DFT results

Calculations on interstitial W next to a vacancy of Ni in Ni2Al3 in P-3m1 (in a hole beside the vacant site) with RPBE (remark: not checked against measurements) yield a ΔEf relative to substitutional W on the Ni sublattice of -0.46 eV, a formation energy relative to the most stable W site in the extreme Ni-rich limit, where a native defect has zero formation energy of 1.19 eV, a formation energy relative to the most stable W site in the extreme Al-rich limit, where a native defect has zero formation energy of 0.29 eV and a formation energy above that of the most favorable W site, for chemical potentials at the middle of their allowed range of 0.74 eV.